Calculated properties

In at the Σ7 (0001) twist grain boundary in hcp Ru, one solute atom per 1.33 nm² by RPBE (remark: only its sign in r2SCAN was checked against measurements) -> ΔW_sep per solute atom (Rice-Wang), solute at the most stable site of either fracture surface, negative for embrittlement -1.64 eV
bare (100)-oriented ZrN surface, ordered monolayer of the thiol C10H5F17S (R-SH → RS* + ½ H2, R = 1H,1H,2H,2H-perfluorodecyl), 2.73 × 10¹⁴ molecules/cm², 2 per cell by optB88-vdW on rev-vdW-DF2 geometries (remark: not checked against measurements) -> reaction energy per molecule relative to the uncoated surface and gas-phase molecules (negative = favorable) -3.16 eV